MgSc2Pt2 (space group P4/mbm), neutral Pt_i center, 30-atom cell, μi = μi(pure element) by SevenNet-l3i5 (machine-learned potential) → defect formation energy -0.26 eV
Pb2STe (space group P-1), neutral Va_Pb center (next to 3 S and 3 Te), 32-atom cell, μi = μi(pure element) by mBEEF (remark: doubtful: it includes the strain energy of another functional's geometry) → defect formation energy 1.65 eV
YRh2Bi2 (space group Pmmn), neutral Va_Bi center (10-fold site), 30-atom cell, μi = μi(pure element) by DFT-HSE06 (remark: doubtful: it includes the strain energy of another functional's geometry) → defect formation energy 1.38 eV
HfAuAl (space group P63/mmc), neutral Va_Hf center, 36-atom cell, μi = μi(pure element) by BEEF-vdW (remark: doubtful: it includes the strain energy of another functional's geometry) → defect formation energy 1.14 eV
GaAl4P2As3 (space group I-4m2), neutral Ga-on-Al antisite (next to 2 As and 2 P), 50-atom cell, from the pure elements by r2SCAN+D3(BJ) (remark: doubtful: it includes the strain energy of another functional's geometry) → defect formation energy 0.38 eV
TlCoB2O6 (space group R-3), neutral B vacancy, 30-atom cell, from the pure elements by DFT-PBEsol → defect formation energy 7.50 eV
LaAgSeTe (space group P21/c), neutral Se_Te center, 32-atom cell, μi = μi(pure element) by PET-OMat-S (machine-learned potential) → defect formation energy -0.30 eV
TiIr2Co3Al2 (space group P-4m2), neutral Al-on-Co antisite (8-fold site), 32-atom cell, from the pure elements by DFT-r2SCAN → defect formation energy -1.72 eV